[r²SCAN-D4/SMD//B3LYP-D4 with no outer waters] reaction [Zr(OH)4(H2O)2] + C5H8O2 ⇌ [Zr(C5H7O2)(OH)3(H2O)] + 2 H2O in aqueous solution, ligand, in any protonation state: acetylacetonate (remark: not checked against measurements, and ωB97M-V/SMD's mean absolute error on binding constants is 8.1 log units): log10 of the equilibrium constant at 25 °C = 10.2
[ωB97M-V/SMD//B3LYP-D4 with 12 explicit outer waters] [Ge(OH)6]²⁻ + C2H5NO2 ⇌ [Ge(C2H4NO2)(OH)5]²⁻ + H2O in water, ligand, in any protonation state: glycinate (remark: not checked against measurements, and ωB97M-V/SMD's mean absolute error on binding constants is 1.8 log units): log10 of the equilibrium constant at 25 °C = 1.4, standard Gibbs energy of reaction at 25 °C = -8.1 kJ/mol
[PBE0-D3(BJ)/SMD//B3LYP-D4 with no outer waters] ligand-exchange reaction [VO2(H2O)4]⁺ + C6H6O2 → [VO(C6H5O2)(OH)(H2O)2]⁺ + 2 H2O in aqueous solution, ligand, in any protonation state: catecholate (remark: not checked against measurements, and ωB97M-V/SMD's mean absolute error on binding constants is 8.1 log units): log10 of the equilibrium constant at 25 °C = 2.7
[PBE0-D3(BJ)/SMD//B3LYP-D4 with no outer waters] solution equilibrium [Hf(OH)6]^2- + C3H4O4 <=> [Hf(C3H2O4)(OH)4]^2- + 2 H2O with water as the solvent, ligand, in any protonation state: malonate (remark: not checked against measurements, and ωB97M-V/SMD's mean absolute error on binding constants is 8.1 log units): log10 of the equilibrium constant at 25 °C = 22.3